First-principles data

With HSE06, we obtain for orthorhombic Sn2Ge3SeTe4 (100) [Imm2, No. 44] (8.4 Å thick layer) (remark: doubtful) a theoretical lowest direct bandgap of 0.741 eV. With PBEsol, we obtain for cubic LaPt (110) [Fm-3m, No. 225] (4.2 Å thick layer) a surface energy γ of 1.04 J/m2. Calculations on the (110) surface of HgF2 [Fm-3m] (21.5 Å film) with PBEsol yield a surface energy γ of 0.43 J/m2. With HISS, we obtain for palladium replacing silver (Pd_Ag) in tetragonal Ba4AgZn [P4/mmm, No. 123] (25% Pd doping) a D(E) averaged from about 0.4 eV below to about 0.4 eV above E_F of 0.903 states/eV per atom.